DFT results

- K-Cd-Sn compound K₂CdSn (space group Cmcm), Sn_Cd×, supercell size: 32 atoms, reference: pure elements: SCAN+rVV10 (remark: doubtful: it includes the strain energy of another functional's geometry) formation energy 0.5 eV
- Ga₅InSe₃Te₃, 2D form: HISS calculated max. energy gap near EF 2.657 eV, calculated energy gap between occupied and unoccupied states 2.657 eV
- Nb3Ir (space group Pm-3n), Ga substituting for Ir, 25% Ga: DFT (PBEsol) N(E) within ~0.4 eV of EF 0.882 states/eV per atom
- IN₃Rb₂ (space group P4/mbm), Te_I, 1 of 8 replaced: TPSSh (remark: doubtful: differences from other cells or methods may come from unequal k-meshes, smearings or other settings) maximum spin magnetic moment on a single atom 0.529 μB
- GaGeNi₂O₆ (space group R3): DFT (PBEsol) N(E) within ~0.4 eV of EF 0.254 states/eV per atom, degree of spin polarisation around EF 73.89 %, maximum spin magnetic moment on a single atom 1.198 μB
- rhodium zinc silicide Rh₅Zn₄Si (space group P4/mmm), (101) face, slab thickness = 8.7 Å: DFT (PBEsol) surface energy γ 2.3 J/m^2
- tantalum vanadium molybdenum carbide Ta₂VMoC₂ (space group P3m1), Moᵢ×, supercell size: 24 atoms, reference: pure elements: PET-OMat-S (machine-learned potential) formation energy 5.7 eV
- CmAs (space group Fm3̄m), (001) face, slab thickness = 11.6 Å: optB86b-vdW+SOC calculated band-gap energy 0.0 eV
- Sr-Pt-Sn compound Sr₂PtSn₆ (space group P3̄m1): r2SCAN meta-GGA N(E) within ~0.2 eV of EF 0.420 states/eV per atom
- Y5Bi4Te (space group I4/m), neutral Te-on-Y antisite (next to 4 Bi and 2 Te), 30-atom cell, from the pure elements: MACE-MPA-0 (machine-learned potential) formation energy 3.7 eV
- CsPbBiCl6 (space group P312), neutral Cs interstitial, 27-atom cell: r2SCAN meta-GGA total spin moment ms of the cell 1 μB, maximum spin magnetic moment on a single atom 0.116 μB
- titanium tungsten silicide Ti₂WSi₂ (space group P4/mbm): HSE03 V/N 15 Å3/atom
- calcium silver tin silicide Ca₃Ag₆Sn₄Si₂ (space group C2/m): PET-MAD-S 1.6 (machine-learned potential) GH 21.30 GPa, polycrystalline Young's modulus (Hill) 57.40 GPa, maximum zone-centre vibrational frequency of the computational cell 339.1 1/cm, energy of mixing ΔE_mix (reference states: CaAg₂Si₂ and CaAg₂Sn₂, both in space group I4/mmm) 18.88 meV/atom, Poisson's ratio νH in the Hill approximation 0.347, isotropic aggregate VP 3.792 km s⁻¹
- BaMgBiH (space group P4/nmm), (100) surface, 7.1 Å film: HISS ionisation energy 3.8 eV
- indium bismuth telluride InBiTe₂ (space group R3m), (112̄0) face, slab thickness = 8.8 Å: r2SCAN meta-GGA calculated min. direct gap 1.032 eV
- Sc3Hf9Al22Ga2 (space group P1), far pair: SevenNet-l3i5 (machine-learned potential) (remark: doubtful: the cells may differ in a second way, such as a distortion that only some of them made, so their differences needn't come from the stated change) energy of the pair relative to the two isolated defects -0.050 eV
- cobalt platinum nickel silicide CoPt₄Ni₃Si₄ (space group Pm), Va_Pt× (12-fold site), supercell size: 24 atoms, reference: pure elements: r2SCAN+SOC (remark: doubtful: it includes the strain energy of another functional's geometry) formation energy 1.2 eV
- LaPtBN (space group P4/nmm): PET-OMAD-S (machine-learned potential) E_form -1.1 eV atom⁻¹
- Zr-Pt-Al compound ZrPt₃Al₂ (space group P6₃/mmc), Ni_Al, 1 of 12 replaced: DFT-LDA (remark: doubtful: it includes the strain energy of another functional's geometry) substitutional energy 1.5 eV
- calcium platinum phosphide CaPtP (space group Pmc2₁), Va_Pt× (site 1 of 2), supercell size: 24 atoms, reference: pure elements: PET-OMat-S (machine-learned potential) formation energy 1.9 eV
- Ru-Rh-Pt compound RuRh₂Pt (space group P4mm): MACE-MPA-0 (machine-learned potential) frequency of the lowest Γ-point optical mode (negative values denote imaginary frequencies) 108.8 1/cm
- manganese zinc tin oxide MnZnSnO₄ (space group Imma), Pb_Sn, 1 of 4 replaced: HSE06 hybrid DFT N(E) within ~0.4 eV of EF 0.001 states/eV per atom, total spin moment ms of the cell 2 μB, maximum spin magnetic moment on a single atom 4.351 μB
- AsHfPZr (space group P3̄m1), Y_Hf, 1 of 8 replaced: r2SCAN meta-GGA N(E) within ~0.4 eV of EF 0.284 states/eV per atom
- cobalt(II) fluorosulfate (space group P3̄), 2D form, layer count 2: HSE06 hybrid DFT calculated band-gap energy 4.9 eV